crystal & space group & system & functional & calculated energy gap [eV] & experimental value \\
\hline
(11-20)-oriented CuPt-type InGaAs2 surface & - & 8.3 Å film & PW91 & 1.03 & Ga0.5In0.5As (alloy): band gap 0.8 eV (polycrystal, 100 K, direct, n = 5e16 to 2.5e18 cm-3, photoconductivity) \\
diamond-cubic Ge & Fd-3m & - & r²SCAN & 0.33 & - \\
In2S3 (indium(III) sulfide) & R-3c, no. 167 & (0001) surface plane, 6.0 Å film & HSE06@PBE & 2.13 & bulk In2S3 (β, I41/amd): band gap 2.0 eV \\
InGaO3 & R-3 & (0001) surface, 14.3 Å film & WC & 1.50 & bulk InGaO3 (β-Ga2O3 type, C2/m): band gap 3.3 eV (approximate) \\